First-principles data

When CeZnGeO (P4/nmm) is calculated with r2SCAN, the per-atom electron population of the occupied Ge(4s) states is 1.6, the germanium 4s band centre (filled states only, Fermi level at zero) is -8.48 eV, the per-atom electron population of the occupied Ge(4p) states is 3.5, the germanium 4p band centre (filled states only, Fermi level at zero) is -2.40 eV, the per-atom electron population of the occupied O(2p) states is 4.6 and the oxygen 2p band centre (filled states only, Fermi level at zero) is -4.85 eV.

We ran r2SCAN on Na2TiSe3 (C2/m) and found that its E_f is -1.35 eV per atom.

When TiNbC2 (R-3m) is calculated with r2SCAN, the modulus of rigidity (G) is 210 GPa, the elastic modulus (E) is 507 GPa, the negative ratio of transverse to axial strain is 0.21, the calculated density is 6.39 g/cm^3, the K is 287 GPa and the universal anisotropy is 0.05.

We ran r2SCAN on FePt4Ag (P4/mmm) and found that its abs(m_spin) on Fe (SOC) is 3.33 μB and its total spin magnetization with SOC is 3.93 μB per formula unit.